DFT results

AsP₅, neutral P antisite on the As site (P_As) in a sheet, supercell of 30 atoms, under arsenic-rich conditions by HSE06 hybrid DFT → energy of formation -0.19 eV
Ni₂La₂Ca(1 0 0) surface [Cmmm, No. 65], film 8.3 angstroms in thickness by MS-PBEl → theoretical band gap 0.00 eV
Co₂MgP₂ [Fmmm, No. 69] by PBEsol+SOC → near-Fermi-level density of states (DOS, window half-width ≈ 0.4 eV) 0.556 states/eV per atom
Co₃Ir₄Ru [P4/mmm, No. 123] by r2SCAN-L (remark: doubtful: it includes the strain energy of another functional's geometry) → ΔE_f 0.04 eV/atom
PdSe [P42/mmc] by DFT (PBEsol) → near-Fermi-level density of states (DOS, window half-width ≈ 0.4 eV) 0.488 states/eV per atom
CoRh₂Se₆, slab cut parallel to the (100) plane, approximately 9 Å thick, indexed in the ordered unit cell, with S on the outermost Se sites by HSEsol+SOC → vacuum work function 5.46 eV
baddeleyite-type titania(0 1 0) surface, film 9.7 angstroms in thickness by HSE06 hybrid DFT → theoretical band gap 3.21 eV [expt.: bulk TiO2 (anatase, I41/amd): band gap = 3.25 eV]
BiSc₃Te₂ [I4/mmm, No. 139] by HSE06 hybrid DFT → theoretical band gap 0.00 eV